CuLuS2SeSr in Cmcm was studied in PET-OMat-S (machine-learned potential), where its wavenumber of the lowest-lying optical phonon at the Brillouin zone centre (negative if imaginary) equals 37.56 cm⁻¹.

Within PET-OMat-S (machine-learned potential), MgSc5Ni3Ag3 in Imm2 is found to have a wavenumber of the lowest-lying optical phonon at the Brillouin zone centre (negative if imaginary) of 42.35 cm⁻¹.

YbPd2 in Fd-3m was studied in DFT (PBEsol), where its wavenumber of the lowest-lying optical phonon at the Brillouin zone centre (negative if imaginary) equals 56.58 cm⁻¹.

MgCdCl2 in C2/m was studied in r²SCAN+rVV10, where its wavenumber of the lowest-lying optical phonon at the Brillouin zone centre (negative if imaginary) equals 14.24 cm⁻¹.

Within SevenNet-0 (machine-learned potential), Pd4FeNi4 in I4/mmm is found to have a wavenumber of the lowest-lying optical phonon at the Brillouin zone centre (negative if imaginary) of 79.91 cm⁻¹.

Fe2WZn in P4/mmm was studied in DFT (PBEsol), where its wavenumber of the lowest-lying optical phonon at the Brillouin zone centre (negative if imaginary) equals 97.65 cm⁻¹.

ClH3Pb in Cmc21 was studied in PET-OMat-S+D3(BJ) (machine-learned potential), where its wavenumber of the lowest-lying optical phonon at the Brillouin zone centre (negative if imaginary) equals 24.23 cm⁻¹.

CsF6LuZn in P312 was studied in optB88-vdW, where its wavenumber of the lowest-lying optical phonon at the Brillouin zone centre (negative if imaginary) equals 62.49 cm⁻¹.

SrSc2HfO6 in P4/mmm was studied in MACE-MPA-0+D3(BJ) (machine-learned potential), where its wavenumber of the lowest-lying optical phonon at the Brillouin zone centre (negative if imaginary) equals -259.0 cm⁻¹.

Fe2GeHf in Fm-3m was studied in vdW-DF, where its wavenumber of the lowest-lying optical phonon at the Brillouin zone centre (negative if imaginary) equals 193.2 cm⁻¹.

C10H10Br4 in P21/c (6 GPa) was studied in r²SCAN+D3(BJ), where its wavenumber of the lowest-lying optical phonon at the Brillouin zone centre (negative if imaginary) equals 44.16 cm⁻¹.

Within DFT (PBEsol), Ba2FLiO2 in R-3m is found to have a wavenumber of the lowest-lying optical phonon at the Brillouin zone centre (negative if imaginary) of 40.50 cm⁻¹, a ⟨ε_∞⟩ of 3.170, a n_∞ (orientational average) of 1.781 and an optical birefringence (extraordinary minus ordinary) of -0.189.